Simulation summary

## SiMe3Cl adsorbed on amorphous Si2N2O with 1.7 NH2, 3.4 OH and 3.4 NH per nm², intact molecule, surface coverage 0.85 nm^-2
HSE06-D3//r²SCAN+rVV10 results
remark: not checked against measurements; one small patch, and a learned potential made the glass; the surface is metastable, as it has a lower form
binding energy to the surface (negative if bound): -0.68 eV

## bare Ru(0001), reaction [CH3S]* + HfCl4 → Cl* + [CH3S]HfCl3 at a full inhibitor layer of methanethiol (bound by MeSH → CH3S* + ½ H2; 6.3 per nm²), 1.57 nm² cell, gas at 10 Pa
transition-state theory on optB88-vdW//r²SCAN+rVV10 results
remark: not checked against measurements; a higher saddle may lie on the way; from a constrained structure, not a true saddle; with estimated vibrations
Arrhenius activation energy referenced to the adsorbed state at 250 °C: 0.68 eV
log k (base 10, k in s⁻¹) for the surface reaction from the adsorbed state at 250 °C: 6.6
log10 of the reactive sticking coefficient at 250 °C: -10.9

## free pair of neutral tantalum and gold atoms, lowest-energy spin-unrestricted solution found
scalar-relativistic LDA results
remark: unlike r2SCAN's
Nα − Nβ at R = 0.6 Å: 0.00
Nα − Nβ at R = 1.6 Å: 2
Nα − Nβ at R = 1.8 Å: 2
Nα − Nβ at R = 2 Å: 2

## methylated amorphous SiO2 (a model of SiOCH), with 2.8 Si-CH3 and 1.4 OH per nm², reaction O-H* + SiPh(OMe)3 → O-SiPh(OMe)2* + MeOH (SiPh(OMe)3 = trimethoxy(phenyl)silane), 1.45 nm² cell, gas at 10 Pa
transition-state theory on r²SCAN+rVV10 results
remark: this method missed its lab check on sticking probabilities; one patch of a glass that a learned potential made; the slab may have a lower form
Arrhenius activation energy referenced to the adsorbed state at 250 °C: 1.22 eV
base-10 logarithm of the Arrhenius A factor for reaction from the adsorbed precursor state in s⁻¹ at 250 °C: 11.3
log k (base 10, k in s⁻¹) for the surface reaction from the adsorbed state at 250 °C: -0.4
common logarithm of the rate coefficient for the reverse process (per second) at 250 °C: -0.6
log10 of the reactive sticking coefficient at 250 °C: -10.3

## gas-phase EI fragmentation CH₂(SiH₃)₂ + e⁻ → [SiH₃CHSiH₃]⁺ (rearrangement ion) + H + 2e⁻, parent molecule: 1,3-disilapropane
PBE0-D3(BJ)//ωB97X-D3(BJ) results
remark: not checked against measurements
0 K thermochemical threshold energy: 10.33 eV

## an isolated pair of neutral Cr and Cs atoms, lowest electronic state found, head-on collision, by centre-of-mass energy
scalar-relativistic PBE0 results
remark: not checked against measurements
distance of closest approach at 1 eV: 2.352 Å
distance of closest approach at 3 eV: 2.065 Å
distance of closest approach at 10 eV: 1.735 Å
distance of closest approach at 30 eV: 1.439 Å
distance of closest approach at 100 eV: 1.129 Å
distance of closest approach at 300 eV: 0.871 Å

## 4H-SiC(0001), with one OH on each top Si atom, reaction O-H* + MoOCl4 → O-MoOCl3* + HCl, 0.98 nm² cell, gas at 10 Pa
transition-state theory on rev-vdW-DF2//r²SCAN+rVV10 results
remark: this method missed its lab check on sticking probabilities; a higher saddle may lie on the way; an electron probably moves on adsorption; on the hexagonally stacked one of this polytype's two terraces
Arrhenius activation energy referenced to the adsorbed state at 250 °C: 1.05 eV
log k (base 10, k in s⁻¹) for the surface reaction from the adsorbed state at 250 °C: 1.0

## RhSi (P2₁3)
DFT (PBEsol) results
remark: not checked against measurements
Schottky defect formation energy per formula unit, non-interacting defects: 2.63 eV
antisite pair formation energy (non-interacting defects): 5.79 eV
EFP(Rh) for a non-interacting vacancy and interstitial: 5.58 eV
EFP(Si) for a non-interacting vacancy and interstitial: 7.04 eV

## rutile GeO₂ (P4₂/mnm), aluminum at the germanium position (Al_Ge), most stable geometry for each charge state
DD-r²SCAN results
remark: not checked against measurements
E(0/-) - E_VBM: 0.87 eV
d(ET − EV)/dp, 0/-1 level: -6 meV/GPa
∂(E_CBM − ε(0/-1))/∂P: 58 meV/GPa

## Au (Fm3̄m), substitutional rhodium dopant (Rh_Au)
DFT (r2SCAN) results
remark: the same calculation in PBEsol missed its lab check
isotropic elastic dipole (positive for lattice expansion): -3.7 eV

## adsorbate-free Ir(111), Ge atom (in GeH3; bonded to 3 H, and to Ir of the surface) of the adsorbed product of the step GeH4 → GeH3* + H*, 0.98 nm⁻² coverage
PBEsol ΔSCF on r²SCAN+rVV10 geometries results
remark: not checked against measurements; a 3p hole stands in for the 3d one; the product may have lower forms
work-function-corrected Ge 3d5/2 binding energy shift vs. Ge with 4 bonded H neighbours in GeH₄ vapour (Φ of the adsorbate-free surface added): -2.54 eV

## HNEt2 adsorbed on Si0.5Ge0.5(100)-(2×1), with one H on each dimer atom, coverage 0.82 per nm², intact
r²SCAN+rVV10 results
remark: one random arrangement of the alloy
q_ads (Bader, net): -0.01 e
shift in the local vacuum level above the surface upon adsorption: -0.34 eV

## Lu2Pt (Pnma), r2SCAN structure, axes b < a < c
LAK + Boltzmann transport with a constant mean free path results
remark: not checked against measurements
orbital MR (B ⊥ I, Bλ = 100 T nm, three-axis average): 3.0 %
orbital MR (B ⊥ I, Bλ = 1000 T nm, three-axis average): 68 %
three-axis-averaged longitudinal orbital magnetoresistance at Bλ = 100 T·nm: 1.6 %
three-axis-averaged longitudinal orbital magnetoresistance at Bλ = 1000 T·nm: 25 %

## polar orthorhombic (Pca21) ZrO₂ with Gd on 6.25% of the cation sites and compensating vacancies on 1.56% of the O sites, Zr₃₀Gd₂O₆₃ SQS (one configuration), (001) film strained biaxially by -3%, collective polarization reversal, anions crossing the cation planes, Pbcm-mediated
HSE06 on r²SCAN+rVV10 geometries results
remark: not checked against measurements
energy barrier for polarization reversal: 136.3 meV per formula unit

## low-density non-crystalline InGaZnO₄ (mass density 5.24 g/cm³), O atom (neighbours Ga at 1.94 Å (which has 5 O), In at 2.16 Å (6 O), In at 2.20 Å (4 O), In at 2.21 Å (5 O); 3.19 Å from the defect) at an O vacancy holding one H (charge 0; as H on metal; the missing O was bonded to 1 In, 1 Ga and 1 Zn; nearest metals Ga at 1.9 Å, Zn at 2.3 Å, In at 2.3 Å, Zn at 2.7 Å and In at 3.2 Å)
LAK on r²SCAN geometries results
remark: not checked against measurements; a learned potential made the glass; it may ionize in a larger cell; this form is never the stable one in HSE06
isotropic hyperfine interaction constant of the ¹⁷O nucleus: -86.0 MHz
¹⁷O hyperfine principal value (smallest in magnitude): -76.0 MHz
intermediate-magnitude principal component of the oxygen-17 hyperfine interaction: -77.0 MHz
¹⁷O hyperfine coupling Azz (largest-magnitude principal value): -104 MHz

## N(CH₃)₂ transfer from adsorbed Al(N(CH₃)₂) to the Al-terminated Al₃Ti(110) surface leaving an adsorbed Al atom
rev-vdW-DF2 results
remark: this method puts whole depositions too far uphill
reaction energy E_rxn, non-interacting separate adsorbates: -0.17 eV